According to vdW-DF-cx, the (0001) facet of MoSnSi [P3_212, #153] (7.0 Å film) (remark: doubtful: it includes the strain energy of another functional's geometry) has a specific surface energy of 1.6 J m-2.
At the WC level, the (11-20) facet of Y2ScAlO6 [P-6m2, #187] (7.0 Å film) (remark: doubtful: it includes the strain energy of another functional's geometry) shows a specific surface energy of 1.2 J m-2.
According to PET-OMat-S (machine-learned potential), the (001) facet of RuNiGe2 [P2_1/m, #11] (12.6 Å film) has a specific surface energy of 1.4 J m-2.
At the MACE-MPA-0 (machine-learned potential) level, the (11-20) facet of wurtzite MgTe (6.8 Å film) shows a specific surface energy of 0.3 J m-2.
At the optB86b-vdW level, the (110) facet of B2 NiAl [Pm-3m, #221] (6.1 Å film) (remark: doubtful: it includes the strain energy of another functional's geometry) shows a specific surface energy of 1.9 J m-2.
According to optB88-vdW, the (010) facet of ZrP2 [Pnma, #62] (5.3 Å film) (remark: doubtful: it includes the strain energy of another functional's geometry) has a specific surface energy of 1.5 J m-2.
At the EAM (force field) level, the (010) facet of Ni2CuAl3 [Cmmm, #65] (18.4 Å film) shows a specific surface energy of 1.2 J m-2.
At the SevenNet-l3i5+D3(BJ) (machine-learned potential) level, the (0001) facet of β-Ge3N4 [P6_3/m, #176] (6.2 Å film) shows a specific surface energy of 2.2 J m-2.
According to DFT (PBE), the (11-20) facet of TiAlO3 [R-3, #148] (7.4 Å film) has a specific surface energy of 1.3 J m-2.
According to DFT (PBE), the (0001) surface of hexagonal Li3Sb [P63/mmc] (4.2 Å film) has a specific surface energy of 0.4 J m-2.
At the DFT (PBE) level, the (010) facet of ordered Ta0.5Nb0.5WMo [Amm2, #38] (4.5 Å film) (remark: doubtful: it includes the strain energy of another functional's geometry) shows a specific surface energy of 2.8 J m-2.
At the DFT (PBEsol) level, the (11-20) facet of CuPt-ordered GaP0.5As0.5 [R3m, #160] (6.0 Å film) shows a specific surface energy of 0.8 J m-2.
According to EAM (force field), the (100) facet of ordered W0.4Mo0.6 [C2/m, #12] (19.2 Å film) has a specific surface energy of 2.5 J m-2.
According to DFT (PBE), the (010) facet of ZrTaMo [Cmmm, #65] (6.9 Å film) has a specific surface energy of 1.8 J m-2.
According to PET-MAD-S 1.6 (machine-learned potential), the (11-20) facet of HfTaN2 [P-6m2, #187] (9.0 Å film) has a specific surface energy of 2.8 J m-2.
According to DFT (r2SCAN), the (100) facet of BiCuSeO [P4/nmm, #129] (7.9 Å film) (remark: doubtful: it includes the strain energy of another functional's geometry) has a specific surface energy of 0.5 J m-2.
According to DFT (PBEsol), the (11-20) facet of CuPt-type In0.5Ga0.5As (8.3 Å film) has a specific surface energy of 0.6 J m-2.
At the DFT (r2SCAN) level, the (110) facet of beta-cristobalite SiO2 [I-42d, #122] (8.8 Å film) shows a specific surface energy of 2.2 J m-2. Measurements on SiO2 (amorphous, fused silica) find a mean surface energy of 0.3 J/m² (approximate, solid-vapour).
At the DFT (LDA) level, the (100) facet of ordered Hf0.5Ti0.5O2 [P-42_1m, #113] (9.3 Å film) shows a specific surface energy of 1.3 J m-2.
At the SevenNet-0 (machine-learned potential) level, the (010) surface of BaSe2 [C2/c] (7.2 Å film) (remark: doubtful) shows a specific surface energy of 0.5 J m-2.
At the DFT (r2SCAN) level, the (10-10) facet of wurtzite InAs [P6_3mc, #186] (14.9 Å film) shows a specific surface energy of 0.5 J m-2. In experiments on InAs (F-43m), the surface energy is 0.43 J/m² (single crystal, (110) face, indentation).
According to revPBE, the (100) surface of HfTi3 [Imm2] (9.0 Å film) (remark: doubtful: it includes the strain energy of another functional's geometry) has a specific surface energy of 1.8 J m-2.
At the DFT (PBEsol) level, the (110) facet of VNiSi [F-43m, #216] (7.7 Å film) shows a specific surface energy of 2.2 J m-2.
At the DFT (PBEsol) level, the (001) facet of Cd2As3I [C2/c, #15] (11.7 Å film) shows a specific surface energy of 0.6 J m-2.